gas-phase WF2Cl3 fragmenting into WF2Cl2 and atomic chlorine by ωB97M-V//ωB97X-D3(BJ) (remark: not checked against measurements) → energy required to break the bond at T = 0 K 3.28 eV
gaseous ClO2⁻, singlet, anion of: chlorine dioxide by ωB97X-D3(BJ) → zero-point energy 0.135 eV
heterostructure of monolayer MoSe2 on polar monolayer CuBiP2Se6, commensurate 2×2/1×1 heterobilayer, strain applied to the polar layer, whose dipole points at MoSe2 on its Cu side by rev-vdW-DF2 (remark: not checked against measurements) → binding energy between the layers 18.56 meV Å⁻², d_int (distance between the layers' facing atomic planes) 3.290 Å, electrostatic potential step ΔV (upper minus lower vacuum) 0.298 V
gas-phase DEA channel BH(OH) + e⁻ → BH⁻ + OH by ωB97M-V//ωB97X-D3(BJ) (remark: not checked against measurements) → thermochemical threshold E_th(0 K) 5.39 eV
one Sc atom on a freestanding ML h-BN membrane with a single B-site vacancy (V_B), relaxed adsorption geometry by r2SCAN+rVV10 → atoms-in-molecules (AIM) charge on Sc 1.83 e, Hirshfeld spin population of Sc, N↑ − N↓ 0.00 Bohr magnetons, net magnetic moment (spin) 0 Bohr magnetons, shortest Sc-N distance 1.95 Å
Cl* on O-precovered, Co/Si-terminated CoSi(100) (10.2 O/nm²), supercell area of 1.17 nm² by r2SCAN+rVV10//rev-vdW-DF2 (remark: the same calculation in rev-vdW-DF2 missed its lab check on clean surfaces; the surface itself rearranges; the energy of spin polarization is rev-vdW-DF2's; the layer rearranges into a lower form than its reference; the layer has a lower arrangement that the search missed; may include a further rebuilding of the surface; the slab's lower magnetic state isn't used) → surface binding energy of the adsorbate, E_b (negative if bound) -3.89 eV
low-density amorphous InGaZnO4 (5.53 g/cm³), Ga atom (neighbours O at 1.80, 1.80, 1.88 and 1.91 Å; nearest metal Zn at 2.97 Å; 2.62 Å from the defect) at an O vacancy (charge +2; the missing O was bonded to 2 In and 1 Ga; nearest metals In at 2.1 Å, In at 2.5 Å, Ga at 2.6 Å, Ga at 3.2 Å and Zn at 3.6 Å) by HSE06 ΔSCF on r2SCAN geometries (remark: not checked against measurements; a learned potential made the glass; includes a lasting rearrangement of the glass; without the cell's charged background, about 0.2 eV higher per unit of positive charge) → Ga 2p BE shift vs. mean Ga BE of the defect-free film 0.11 eV
reaction cyclo[C(CH3)(Si)CHCHCHCH]* → (MeCp)* + Si* on Si-terminated PtSi(011) (axes b < a < c) by RPBE//rev-vdW-DF2 (remark: not checked against measurements) → reaction energy for separately adsorbed reactants and products 0.01 eV